Calculated properties

Within HSE06 ΔSCF on r2SCAN geometries, Ru at the Ga position (Ru(Ga)) in wurtzite GaN (P6₃mc) (charge +1, atom: N with 1 Ru at 1.95 Å and 3 Ga at 1.98 to 1.99 Å, 1.9 Å from the defect) (remark: such values missed their lab check) is found to have a core-level N 1s binding-energy shift (relative to the perfect crystal) of 0.85 eV.
Within r²SCAN, an O atom (bonded to 2 Ga and 1 Zn; 3.03 Å from the defect) at interstitial H (charge -1; as H on metal; nearest metals Zn at 1.7 Å, In at 1.9 Å, Zn at 2.8 Å, Zn at 2.9 Å and Zn at 3.2 Å) in amorphous indium gallium zinc oxide with an atomic ratio of In:Ga:Zn = 1:3:6 (remark: not checked against measurements; a learned potential made the glass; usually not the lowest form at this charge; without the cell's charged background, about 0.2 eV higher per unit of positive charge; with the core hole its sign may differ) is found to have an initial-state O 1s binding-energy shift (relative to its element's mean in the defect-free film) of 0.26 eV and an initial-state O 1s binding-energy shift (relative to the same atom without the defect) of -0.07 eV.
Within LAK ΔSCF on r2SCAN geometries, an In atom (with a share of the trapped electrons; neighbours O at 2.19, 2.22, 2.25 and 2.42 Å; nearest metal In at 2.93 Å; 1.65 Å from the defect) at an O vacancy (charge 0; the missing O was bonded to 2 In and 1 Zn; nearest metals In at 1.6 Å, In at 1.7 Å, Zn at 2.2 Å, Ga at 3.2 Å and Zn at 3.3 Å) in low-density a-InGaZnO₄ (ρ = 5.24 g/cm³) (remark: not checked against measurements; a learned potential made the glass) is found to have a core-level In 3d binding-energy shift (relative to its element's mean in the defect-free film) of 0.13 eV.
Within r2SCAN+rVV10, SiMe2(NMe2)2 adsorbed on bare anatase TiO2(101) (coverage 0.86 per nm², intact) is found to have a deformation energy of the surface of 0.53 eV, a deformation energy of the adsorbate of 0.80 eV, an interaction energy of the deformed adsorbate and surface of -2.89 eV and a nonlocal dispersion term of the adsorption energy of -0.74 eV.
Within LDA on r2SCAN+rVV10 geometries, a free-standing (110) film of 8 cation layers cut from polar orthorhombic (Pca21) HfO2 (polar axis c, at -3% biaxial strain, bare) (remark: not checked against measurements; it may have no barrier to the lower form; only metastable) is found to have a surface energy (mean of both faces, relative to the equally strained crystal) of 2.1 J/m2, an energy relative to the bulk monoclinic (P21/c) phase without strain of 644.4 meV per cation and a magnitude of the difference between its faces' vacuum levels of 0.01 eV.
Within rev-vdW-DF2, the elementary step BN(C(CH₃)(NCH₃))(CH₃)* → B* + Me-amd* over Ru(0001) (Me-amd: N,N'-dimethylacetamidinate) is found to have a B-N distance in the transition state (breaking bond) of 2.37 Å, a magnitude of the transition state's imaginary frequency (rigid slab) of 89 cm-1, a net Bader charge on the adsorbate in the transition state of -0.25 e and a zero-point correction to the forward barrier of -0.05 eV.
the gas-phase reaction GaMe2(dmp) → GaMe2 + dmp (dmp: 3-dimethylaminopropyl) was studied in PBE0-D3(BJ) (remark: not checked against measurements), where its bond dissociation enthalpy at 298 K equals 360.6 kJ/mol and its reaction entropy at 298 K and 1 bar equals 225 J/(mol K).
Within PBE0-D3(BJ), the gas-phase reaction Zr(OMe)3(OiPr) → Zr(OH)(OMe)3 + propene (remark: not checked against measurements) is found to have an activation enthalpy at 298 K (one step) of 261.0 kJ/mol and an activation entropy at 298 K and 1 bar (one step) of 3 J/(mol K).
the third transition state in the aqueous cleavage of the Ti-N bond of Ti(OOH)(OH)2-NHTi(OH)3 (a cluster model of titanium nitride in peroxide) by HF2⁻ (3 further explicit waters, etchant at 1 mol/L, a path on which the metal first binds the new group; at this point: Ti-N breaks) was studied in B3LYP-D4/C-PCM, where its Ti-N distance (bond to the leaving group) equals 3.316 Å and its magnitude of the imaginary frequency equals 50 cm-1.
gaseous pyrimidine was studied in ωB97M-V//ωB97X-D3(BJ), where its vertical ionization energy equals 9.92 eV.
An O atom (bonded to 1 In and 2 Ga at 1.85 to 2.11 Å) (the higher in coupling of 2 such) in amorphous indium gallium zinc oxide with an atomic ratio of In:Ga:Zn = 2:2:1 (defect-free, quenched sample 5) was studied in r2SCAN with semicore states (remark: such values missed their lab check; a learned potential made the glass), where its quadrupole coupling C_Q of ¹⁷O equals 6.09 MHz.
Within B3LYP-D4/C-PCM, the aqueous cleavage of the Si-Si bond of SiH3-SiH3 (a cluster model of silicon) by water (helped by F⁻) (3 further explicit waters, etchant at 1 mol/L, direct path with no adduct) (remark: this method missed its lab check; rough, as its top isn't a saddle) is found to have a Gibbs energy rise at 25 °C (between the two points that set ωB97M-V's barrier) of 120.8 kJ/mol.
Within RPBE//r2SCAN+rVV10, the reaction Hhfac → hfac* + H* (by O-H scission, with the H going to the surface's N; Hhfac = hexafluoroacetylacetone (enol)) on bare TiN(100) (1.16 nm² cell) (remark: not checked against measurements) is found to have a reaction energy (from the separated reactants to the adsorbed products) of 0.03 eV.
the (31-40) 180° domain wall in wurtzite BN (an IDB* with a kink every 3½ cells, whose step moves those kinks, at -4% biaxial strain across the polar axis) was studied in r2SCAN+rVV10 (remark: this method missed its lab check), where its expansion across the wall equals 2 pm.
Within r2SCAN+rVV10, an N atom (in C12H31N4W; bonded to H, 2 C and W; donating an H bond to O) of reacted W(NtBu)2(NMe2)2 (turned into C12H31N4W (with H from the slab, on O)) on OH-terminated α-quartz SiO₂(0001) with 9.7 OH nm⁻² as geminal silanols (coverage 0.70 per nm²) (remark: other products may be lower) is found to have a bond length N-H of 1.02 Å, a bond length N-C of 1.47 Å, a bond length N-W of 2.30 Å, a hydrogen-bond length from H to its acceptor (donated to O) of 2.00 Å and a height above the adsorbate-free surface's top heavy atom of 1.9 Å.
Within HSE06 ΔSCF on r2SCAN geometries, Zr at the Ge position (Zr(Ge)) in tetragonal GeO₂ (charge 0, atom: Ge with 6 O at 1.86 to 1.92 Å, 2.9 Å from the defect) (remark: such values missed their lab check) is found to have a core-level Ge 2p binding-energy shift (relative to the perfect crystal) of -0.08 eV.
Within PBEsol, randomly distributed O interstitials in Ni₂Si (Pnma) (3.1 per 100 lattice sites) is found to have a density of 7.45 g/cm³ and a volume change from the perfect crystal with as many sites (uncertain by 0.5 points or more) of 2.8 %.
the aqueous [CeF₄(OH)(H₂O)]²⁻ ion (octahedral, doublet) was studied in B3LYP-D4/C-PCM with 12 explicit outer waters, where its mean bond length from Ce to F equals 2.346 Å, its mean bond length from Ce to hydroxide equals 2.392 Å, its mean bond length from Ce to water equals 2.629 Å, its number of hydrogen bonds donated to the outer waters equals 3 and its number of hydrogen bonds accepted from the outer waters equals 11.
An O atom (neighbours Ga at 1.89 Å (which has 4 O), Ga at 1.94 Å (4 O), Zn at 2.01 Å (4 O); 2.6 Å from the defect) at an O vacancy holding one H (charge 0; as H on metal; the missing O was bonded to 3 Ga; nearest metals Ga at 1.6 Å, Ga at 1.7 Å, Ga at 1.9 Å, Zn at 3.2 Å and Ga at 3.3 Å) in amorphous ternary oxide containing gallium and zinc in a mole ratio of 5 to 1 was studied in HSE06 on r2SCAN geometries (remark: a learned potential made the glass; this form is never the stable one in HSE06), where its net s spin on the atom (in its PAW sphere) equals 0.022 electrons and its net p spin on the atom (in its PAW sphere) equals 0.080 electrons.
Within r2SCAN on HSE06 geometries, Hf on Al's site in alpha-Al2O3 (R-3c) (charge 0, spin 1/2, about C3 symmetry, nucleus: O with 4 Al at 1.86 to 1.98 Å, 3.3 Å from the atom with the most spin, mean of 3 alike) (remark: in a test radical the isotropic part was over 25% off the all-electron value) is found to have an isotropic ¹⁷O hyperfine coupling a of -26.0 MHz and an axial ¹⁷O hyperfine coupling b (A∥ = a + 2b) of -2.21 MHz.
wurtzite ZnO with Mg on 50% of the cation sites, with the dopants filling whole columns along c (stress-free, Zn24Mg24O48 cell) was studied in r²SCAN (remark: not checked against measurements), where its static permittivity perpendicular to c (at fixed strain) equals 6.74 and its static permittivity along c (at fixed strain) equals 7.74.
gaseous RuCpH(CO) (name: carbonyl(cyclopentadienyl)hydridoruthenium) was studied in ωB97X-D3(BJ), where its zero-point energy equals 2.755 eV.
interstitial oxygen in amorphous gallium zinc oxide (Ga:Zn = 1:2) (at a site where it rests at charge 0 as a peroxide ion, with O bonded to Zn at 1.92 Å, Zn at 2.08 Å, and O bonded to Ga at 1.88 Å, Zn at 2.03 Å, Fermi level at the conduction band minimum, against ½O2) was studied in DD-PBE0 (remark: a learned potential made the glass; not checked against measurements, and a related check on crystals missed; a single hole may be bound too weakly; one site in one model), where its formation energy (charge -1) equals -0.76 eV.
Within rev-vdW-DF2, Zn(C₂H₅)₂F on Mo(110) (remark: a bond is so stretched that an adsorbate may be little more than its pieces; some starts fell apart, so it may be short-lived) is found to have a net Bader charge on the adsorbate of -0.92 e, a work function change on adsorption (one adsorbate per 1.12 nm²) of -0.58 eV and a highest harmonic wavenumber of the adsorbate of 2997 cm-1.
Within r2SCAN + spin-orbit coupling, MgZn2-type KPb₂ (r2SCAN structure) is found to have a mean Fermi velocity of 5.54 ×10⁵ m/s.
GaAs (F-43m) with Si on 1.56% of the Ga sites (3.4×10²⁰ cm⁻³) (periodic array of neutral dopants, at the undoped r2SCAN lattice, no spin-orbit coupling) was studied in LAK on r2SCAN geometries (remark: not checked against measurements), where its dopant scattering potential for electrons (rms matrix element times cell volume, between states 0.96 Å⁻¹ apart and 0.43 eV from the band edge) equals 120 eV Å³.
lutetium-doped wurtzite GaN (41.7% of cation sites) (stress-free, one quasi-random Ga28Lu20N48 cell) was studied in r²SCAN (remark: not checked against measurements), where its longitudinal sound speed along c at open circuit equals 5.34 km/s.
Within PBE0-D3(BJ)//ωB97X-D3(BJ), the gas-phase dissociative electron attachment e⁻ + Sn(OEt) → Sn + OEt⁻ (remark: not checked against measurements; an atom's spin-orbit lowering may be too small) is found to have a thermochemical threshold energy at 0 K of 1.53 eV.
Rh adatom on free-standing graphene with a H-passivated six-atom pore (one ring missing), one H on each of the 6 rim atoms was studied in HSE06+rVV10 on r2SCAN+rVV10 geometries (remark: the same calculation in r2SCAN+rVV10 missed its lab check), where its binding energy (at its deepest site, against the free atom, positive if bound) equals 1.85 eV, its energy relative to the free atom (at the transition state for passing through) equals -0.77 eV, its energy relative to an adatom on the pristine sheet (at its deepest site) equals -0.58 eV and its energy relative to an adatom on the pristine sheet (at the transition state for passing through) equals 0.51 eV.
Within r2SCAN + Boltzmann transport, NiAs-type NiBi (remark: this method missed its lab check) is found to have a phonon-limited resistivity at 673 K (along a) of 21.3 μΩ cm, a phonon-limited resistivity at 673 K (along c) of 29.1 μΩ cm and a phonon-limited resistivity at 673 K (averaged over directions) of 23.4 μΩ cm.
gaseous HfCpMe3 (name: (cyclopentadienyl)trimethylhafnium) was studied in r2SCAN-D4//ωB97X-D3(BJ) (remark: not checked against measurements; the ion is at best metastable), where its adiabatic electron affinity equals -0.20 eV and its anion vertical detachment energy equals 0.43 eV.
Within HSE06 on r2SCAN geometries, an In atom (neighbours O at 2.09, 2.13, 2.15, 2.15 and 2.23 Å; nearest metal Zn at 3.01 Å; 4.16 Å from the defect) at an O vacancy (charge +1; the missing O was bonded to 2 In, 1 Ga and 1 Zn; nearest metals In at 2.4 Å, In at 2.4 Å, Zn at 2.5 Å, Ga at 2.7 Å and Ga at 3.2 Å) in amorphous indium gallium zinc oxide with an atomic ratio of In:Ga:Zn = 2:1:3 (remark: a learned potential made the glass; it may ionize in a larger cell; this form is never the stable one in HSE06) is found to have a net s spin on the atom (in its PAW sphere) of 0.002 electrons, a net p spin on the atom (in its PAW sphere) of 0.001 electrons and a net d spin on the atom (in its PAW sphere) of 0.000 electrons.